| Crystal | Symmetry | System | Theory | Remark | Result | expt. |
|---|---|---|---|---|---|---|
| TaPt₃ intermetallic | Fm3̄m | - | PBEsol+SOC | - | DOS near E_F (about ±0.2 eV) 0.693 states/eV per atom; ⟨v_F⟩ 4.217 10⁵ m/s | - |
| silver aluminum gallium oxide (Ag₂AlGaO₄) | R3̄m | - | HSE12s | - | elastic tensor component C33 497.2 GPa; elastic tensor component C44 15.02 GPa; ν_H 0.351 | - |
| germanium(IV) sulfide | I4̄2d | - | HSE06+BSE | - | lowest direct exciton binding energy 0.587 eV; spectral position of the lowest-energy bright exciton 3.329 eV; n(589 nm) with excitonic effects 2.561 | GeS2 (amorphous): refractive index = 2.2 (at 589 nm) |
| MnPdNiGa intermetallic | I4̄m2 | +2% biaxial (001) strain at constant perpendicular cell length | SCAN | - | DOS near E_F (about ±0.2 eV) 0.387 states/eV per atom; ⟨v_F⟩ 6.351 10⁵ m/s; DOS spin polarization near E_F 2.27 %; maximum atom-resolved spin moment 3.880 μB | - |
| cobalt chromium rhodium selenide (CoCrRhSe₄) | Cm | parallel spins | DFT-HSE06 | - | maximum atom-resolved spin moment 3.167 μB | - |
| HfZrNi2Si4 | P4mm | at 4 GPa | r2SCAN+SOC | - | DOS near E_F (about ±0.2 eV) 0.565 states/eV per atom | - |
| magnesium yttrium nitride (Mg₂Y₆N) | Fm3̄m | biaxially strained by -1.6% in the (001) plane | DFT-HSE06 | - | DOS near E_F (about ±0.2 eV) 0.544 states/eV per atom; strain energy 4.454 meV per atom; average of the two in-plane principal stresses (tension taken as positive) -1.711 GPa | - |
| calcium copper oxide (Ca₄CuO₅) | I4/m | - | DFT-r2SCAN | - | magnetization M 0.10 μ_B/atom | - |
| α-cristobalite germanium oxide | - | sheared by +3.6% between the [100] and [001] axes | DFT-r2SCAN | - | calculated band gap E_g 4.05 eV | unstrained GeO2 (rutile, P42/mnm): band gap = 4.68 eV |
| Zr2In | Cmcm | - | DFT-PBEsol | - | mean atomic volume 21.7 Å3/atom | - |
| cesium yttrium bismuth sulfide (Cs₂YBiS₄) | P2/m | - | DFT-PBEsol | - | electron effective mass m* 0.37 m0 | - |
| YZn₂Al intermetallic | Cmcm | - | PET-OMAD-S (machine-learned potential) | - | mean atomic volume 18.1 Å3/atom | - |
| strontium hafnium sulfide (Sr₂HfS₄) | Pbam | - | PET-OMAD-S (machine-learned potential) | - | bulk modulus 57 GPa | - |
| manganese carbodiimide | P6₃/mmc | constrained to the CoCN₂ lattice | DFT-PBEsol | - | DOS near E_F (about ±0.2 eV) 0.619 states/eV per atom; DOS spin polarization near E_F -35.64 %; maximum atom-resolved spin moment 2.048 μB | - |
| barium strontium magnesium hydride (BaSrMgH₆) | P3m1 | - | DFT-r2SCAN | - | Voigt–Reuss–Hill shear modulus 34.70 GPa; polycrystalline Young's modulus (Hill) 82.01 GPa; elastic tensor component C11 93.48 GPa; elastic tensor component C12 15.81 GPa; elastic tensor component C13 21.73 GPa | - |
| MnZn | P4/mmm | - | vdW-DF-cx+SOC | doubtful | magnetization M 1.39 μ_B/atom | - |